Task: estimate the PBEsol result for W at the Σ5 (001) twist grain boundary in fcc Ir (one solute atom per 0.74 nm²) (remark: the same calculation in r2SCAN missed its lab check).
Answer: segregation energy from a substitutional site in bulk Ir (negative if bound) (most stable site) -0.21 eV

Task: estimate the r2SCAN result for argon at the coincidence-lattice interface between the (110) face of Mo and the (001) face of TiN (substituting for Mo 2.5 Å from the interface plane, one solute atom per 0.84 nm², matched at 12:10 surface cells, rotated by 26.2°, TiN strained by -1.9% and -4.1%) (remark: not checked against measurements; an idealized interface, with no sites tried inside the TiN).
Answer: segregation energy from a substitutional site in bulk Mo (negative if bound) -2.39 eV

Task: estimate the HSE06 result for the Ga_Ge–Ga_Ge complex in germanium (Ge) (net magnetization 1 μB (q = -1), 0 μB (q = -2)) (remark: the pair isn't bound at some charges; the carrier changes its orbital on the way; from an extrapolated curve; such barriers missed their lab check, and real ones can be far lower).
Answer: classical capture barrier from the configuration-coordinate curves (electron capture at charge -1) 0.19 eV, Marcus capture barrier (electron capture at charge -1) 0.34 eV and Marcus capture barrier (hole capture at charge -2) 0.01 eV

Q: What does ωB97X-D3(BJ) give for the reactant complex of the gas-phase abstraction Rh(EtCp)(chd) + Br → Rh(cyclo[C(CHCH3)CHCHCHCH])(chd) + HBr (doublet; chd: 1,3-cyclohexadiene)?
A: The entropy at 298 K and 1 bar relative to the separated reactants is -121.7 J/(mol K), the Rh-Br distance (additional bond between the two reactants) is 2.63 Å, the Rh-Br Mayer bond order (additional bond between the two reactants) is 0.66, the total Hirshfeld charge on the first reactant's atoms is 0.37 e and the net spin population on the first reactant's atoms is 0.84.

Task: estimate the rev-vdW-DF2 result for an ordered monolayer of the alcohol C10H5F17O (R-OH → RO* + H*, R = 1H,1H,2H,2H-perfluorodecyl, H* on a surface anion) on bare monoclinic ZrO2(001) (2.48 molecules per nm², 2 per cell) (remark: this kind of calculation missed its lab check).
Answer: monolayer thickness (from the uncoated surface's top atom to the molecules', not counting H) 10.0 Å

Q: What does r2SCAN+rVV10 give for the band of the up-and-down vibration of H bonded to three Mo (mixed with the in-plane vibration of H bonded to three Mo; one mode per cell) at the reacting site after the step OH* → O* + H* (earlier: OH is adsorbed alone) on Mo(110) (clean) (cell covering 1.1 square nanometres) (remark: the product may have lower forms)?
A: The share of the named motion in the band is 67 %.

Q: What does RPBE//rev-vdW-DF2 give for (CH3)2NNH2 adsorbed on Ru(0001) precovered with 5.9 CH3 per nm² (1.02 nm² cell) (remark: the same calculation in rev-vdW-DF2 missed its lab check on clean surfaces)?
A: The adsorption energy (negative if bound) is 0.14 eV and the change in adsorption energy from the clean surface (positive if weaker) is 0.63 eV.

Q: What does PBEsol ΔSCF on r2SCAN+rVV10 geometries give for a C atom (bonded to 3 H and C) of intact adsorbed acetic acid on bare a-Al2O3 (surface concentration Γ = 0.90 nm⁻²) (remark: one small patch, and a learned potential made the glass; at best metastable, as a reacted form is lower)?
A: The core-level C 1s binding energy (from the vacuum level of the adsorbate-free surface, calibrated to one measured line) is 291.84 eV.